1. thallium vanadium oxide Tl<sub>3</sub>VO<sub>4</sub> (No. 44): r²SCAN (remark: signs depend on the cell's orientation) r23 (electronic contribution) -0.64 pm/V, r42 (electronic contribution) -0.70 pm/V, r33 (electronic contribution) -0.17 pm/V, r13 (electronic contribution) 0.35 pm/V, r51 (electronic contribution) 0.38 pm/V
2. neodymium technetium oxide Nd<sub>2</sub>Tc<sub>2</sub>O<sub>7</sub> (No. 227): r²SCAN volume per atom 13.0 Å^3/atom